Computed values

r2SCAN + Boltzmann transport with a constant mean free path run on B2 AlSc, relaxed using the r2SCAN functional (remark: this method missed its lab check; the bands' parts of the mean Hall coefficient nearly cancel, so unequal scattering could change even its sign) finished: ordinary R_H at 295 K (low-field limit, negative if electron-like) = -0.689 ×10⁻¹⁰ m³/C
PBE0-D3(BJ)/SMD//B3LYP-D4 run on Si–Si bond-breaking reaction between HF and the silicon model molecule SiH3-SiH3 in H2O solution, 3 additional explicit H₂O, etchant at 1 mol L⁻¹, associative reaction path (remark: this method missed its lab check) finished: G_rel of the reactant complex (RC) at 25 °C, with the infinitely separated reactants set to zero = 28.3 kJ/mol, ΔG(INT) vs. separated reactants (adduct, 25 °C) = 84.8 kJ/mol, free energy of the second transition state (Si–Si bond breaking, 2 hydrogen transfers) with respect to the isolated reactants at 25 °C = 107.5 kJ/mol, free energy of the product complex with respect to the isolated reactants at 25 °C = -38.1 kJ/mol
r2SCAN-D4//ωB97X-D3(BJ) run on gas-phase abstraction Ir(acac)(cod) + OH → Ir(cyclo[CH2CH2CHCHCH2CHCHCH])(acac) + H2O, acac: acetylacetonate, cod: 1,5-cyclooctadiene (remark: the same calculation in ωB97M-V missed its lab check on transition metals' reaction enthalpies) finished: ΔH of reaction at 298 K = -119.0 kJ/mol
r2SCAN ΔSCF on r2SCAN+rVV10 geometries run on TiN(111) with a mixed O/OH termination (O:OH = 2:1) filling all sites of the next N layer, O atom (bonded to H and C; accepting an H bond from O, donating an H bond to O) of intact adsorbed hexafluoroacetylacetone (enol), at a coverage of 1.08/nm² (remark: not checked against measurements; an idealized termination; a bond of the surface opens) finished: core-level O 1s binding-energy shift (relative to O bonded to H and C in gaseous Hhfac, after adding the adsorbate-free surface's work function) = -3.35 eV, initial-state part of the O 1s shift (relative to O bonded to H and C in gaseous Hhfac, after adding the adsorbate-free surface's work function) = -1.78 eV, final-state (screening) part of the O 1s shift (relative to O bonded to H and C in gaseous Hhfac, after adding the adsorbate-free surface's work function) = -1.57 eV
CCSD(T)//PBE0-D3(BJ) run on gas-phase reaction Rh(allyl)3 + H2 → Rh(allyl)2H + propene (remark: not checked against measurements; oxidative addition wasn't searched) finished: ΔH^‡ at 298 K for one step, referenced to isolated reactants = 105.0 kJ/mol
PBEsol run on silicon (001) (clean, 2x1 reconstruction), band of the symmetric Si-H stretch of SiH2 bonded to C and Si (one mode per cell) at the reacting site after the step Si2H6(g) → Si2H5* + H* (at the two atoms of one dimer (bare Si and bare C)), cell area 2.4 nm² (remark: not checked against measurements; the product may have lower forms; rough, from few k-points) finished: IR intensity per cell summed over both in-plane directions = 2.3 km/mol
ωB97M-V//ωB97X-D3(BJ) run on gas-phase DEA channel RhCl(PF3) + e⁻ → RhCl⁻ + PF3 (remark: not checked against measurements; a ground state's spin is unsure; spin-contaminated) finished: thermodynamic threshold (T = 0 K) = 0.12 eV
PBE0-D3(BJ)/SMD//B3LYP-D4 run on the aqueous cleavage of the Si-Ge bond of Si(OH)3-GeH3 (a cluster model of SiGe) by HF, 3 further explicit waters, etchant at 1 mol/L, associative path (remark: this method missed its lab check; in ωB97M-V/SMD it lies below a neighboring minimum, so is no barrier from that side) finished: Gibbs free energy change at 25 °C from the isolated reactants to the third transition state (transfer of hydrogen) = 27.0 kJ/mol
r2SCAN+rVV10 run on Si-doped wurtzite AlN with Si on 12.5% of cation sites and charge-compensating vacancies on 4.17% of cation sites, no applied stress, one SQS realization with cell contents Al40Si6N48 finished: CN_eff(Al) = 4.0, average bond length of Al = 1.883 Å, CN_eff(Si) = 3.8, average bond length of Si = 1.756 Å, CN_eff(N) = 3.8, average bond length of N = 1.862 Å
r2SCAN with half a core hole run on non-crystalline In–Ga–Zn oxide with [In]:[Ga]:[Zn] = 3:1:2, O atom (of a hydroxyl; neighbours Zn at 2.02 Å (which has 4 O), In at 2.13 Å (5 O), In at 2.38 Å (5 O); H at 0.970 Å; 0.97 Å from the defect) at interstitial H (charge +1; as a hydroxyl; nearest metals Zn at 2.5 Å, In at 2.5 Å, Zn at 2.7 Å, In at 2.8 Å and Ga at 3.5 Å), broadening of 1 eV, energy axis shifted so the ZnO peak matches experiment (remark: not checked against measurements; a learned potential made the glass; includes a lasting rearrangement of the glass) finished: O K-edge absorption cross section at the 1st of 3 peaks = 1.41 Mb, maximum cross-section σ_max of O K-edge absorption peak 2 of 3 = 0.76 Mb, O K-edge XAS peak height (absolute cross section, 3rd of 3 peaks) = 0.57 Mb
HSE06 run on interstitial O in a stack of monoclinic HfO2(001) between TaC(001) electrodes, 3.9 Å inside the electrode from interface 2, 7.5×10¹³ per cm² (remark: one site in one model; not checked against measurements) finished: defect formation energy at the electrode Fermi level, referenced to O2 molecules = 1.49 eV
r2SCAN+rVV10 run on iPrOH adsorbed on bare α-Al2O3(0001), coverage 0.73 per nm², intact finished: length of the shortest adsorbate-to-surface O-Al bond = 1.89 Å, largest C-O bond length change, adsorbed minus free molecule = 0.049 Å, largest change in d(C–C) from the free to the adsorbed molecule = -0.011 Å
optB88-vdW//rev-vdW-DF2 run on decomposition of adsorbed Al(CH3)Br to adsorbed AlBr and adsorbed CH3 on the W(110) surface (remark: this method puts whole depositions too far uphill; a bond is so stretched that an adsorbate may be little more than its pieces) finished: ΔE of reaction with adsorbates at infinite separation = -0.01 eV
r2SCAN run on non-crystalline In–Ga–Zn oxide with [In]:[Ga]:[Zn] = 5:1:6, O atom (neighbours Zn at 1.94 Å (which has 4 O), Zn at 1.96 Å (4 O), Zn at 1.96 Å (4 O), In at 2.28 Å (6 O); 3.84 Å from the defect) at an O vacancy holding one H (charge +1; as H on metal; the missing O was bonded to 2 In and 2 Zn; nearest metals Zn at 2.0 Å, In at 2.2 Å, Zn at 2.2 Å, In at 2.3 Å and Ga at 3.7 Å) (remark: such values missed their lab check; a learned potential made the glass) finished: ¹⁷O quadrupole coupling C_Q (eQV_zz/h) = 1.57 MHz, EFG tensor asymmetry = 0.66
DD-PBE0 on HSE06 geometries run on baddeleyite-type HfO2, interstitial nickel atom (Ni_i), charge +3, spin 1/2, about C1 symmetry, nucleus: Hf with 7 O at 2.02 to 2.23 Å and 1 Ni at 2.56 Å, 2.56 Å from the atom with the most spin finished: integrated spin magnetization in the atom's Voronoi volume = -0.002 electrons
ωB97M-V//ωB97X-D3(BJ) run on the gas-phase dissociative ionization e⁻ + MoOCl(OH) → MoO(OH) + Cl⁺ + 2 e⁻ (remark: not checked against measurements) finished: thermodynamic threshold (T = 0 K) = 17.33 eV